Crystal & Space group & Case & Method & Remark & Result \\
\hline
BaSrLuBiO6 & F-43m & - & PBEsol & doubtful: the cell and its end members may not have kept one structure & energy of mixing from Ba2LuBiO6 and Sr2LuBiO6 in the Fm-3m structure 1.949 meV/atom \\
orthorhombic ordered AlAs0.5Sb0.5 & #25 & - & r2SCAN & without LO-TO splitting & highest zone-center phonon frequency 367 cm⁻¹ \\
tetragonal ordered Mg0.5Zn0.5O & #129 & -3% (001) biaxial strain, out-of-plane dimension fixed & r2SCAN & - & energy relative to the unstrained cell 24.80 meV/atom; mean in-plane stress, positive in tension -15.02 GPa \\
In5Al3P8 & R3m & - & HSEsol+SOC & - & calculated band gap 1.7 eV \\
tetragonal SnC & #136 & +0.5% axial strain in the [001] direction & r2SCAN & doubtful & static dielectric constant 13 \\
chalcopyrite MgSiP2 & I-42d & - & LDA & - & formation energy -0.4 eV per atom \\
orthorhombic Zn3Co6Si2Ge & #65 & +1% equibiaxial strain in (001) & PBEsol & - & lowest optical phonon at the zone centre (negative if imaginary) 124.8 cm⁻¹ \\
Be4SO3 & Amm2 & +2% biaxial strain in the (001) plane & HSE06 & - & calculated band gap 4.3 eV \\
rhombohedral ordered Mg0.5Hg0.5S & #166 & - & LDA & doubtful: it includes the strain energy of another functional's geometry & formation energy -0.8 eV per atom \\
orthorhombic Al6P5As & #25 & - & PBEsol & - & hole mass (harmonic mean over directions) 0.426 m_e; shear modulus (Hill average) 44.67 GPa; Young's modulus (Hill average) 113.9 GPa; Poisson's ratio (Hill average) 0.275; Vickers hardness (empirical estimate) 6.745 GPa \\
rhombohedral CoFe3MnSc & #160 & - & MACE-MPA-0 (machine-learned potential) & - & volume 13 Å³ per atom \\
L12 Ir3Ti & - & +2% equibiaxial strain in (001) & LDA & - & density of states within about 0.2 eV of the Fermi level 0.652 states/eV per atom; mean Fermi velocity 5.100 10⁵ m/s; energy relative to the unstrained cell 16.18 meV/atom; mean in-plane stress, positive in tension 9.379 GPa \\
tetragonal TiAg4Se4 & #121 & - & PBE0+SOC & - & calculated band gap 2.7 eV \\
WP & I41md & - & PBEsol & - & density of states within about 0.2 eV of the Fermi level 0.530 states/eV per atom; mean Fermi velocity 4.826 10⁵ m/s; Drude plasma energy (mean over directions) 5.112 eV; Drude plasma energy (in the basal plane) 4.986 eV; Drude plasma energy (along c) 5.355 eV; resistivity times mean free path, ρλ (mean over directions) 10.19 10⁻¹⁶ Ω m² \\
trigonal Al2LaCaSi2 & #164 & - & PBEsol & - & resistivity at 300 K 51 μΩ cm \\
tetragonal Ga5InSb6 & #115 & - & PBEsol & - & shear modulus (Hill average) 27.61 GPa; Young's modulus (Hill average) 69.83 GPa; elastic constant C11 89.98 GPa; elastic constant C12 21.95 GPa; elastic constant C13 36.31 GPa; elastic constant C33 75.86 GPa \\